DFT results

Cl_{Sb} in Al8SbAs7 (space group F-43m, No. 216) (ordered phase of the alloy) was studied in r²SCAN, where its Bader charge of the Cl atom (defect charge +2) equals -0.94 e, its Bader charge of the Cl atom (defect charge +1) equals -0.94 e and its Bader charge of the Cl atom (defect charge 0) equals -0.94 e.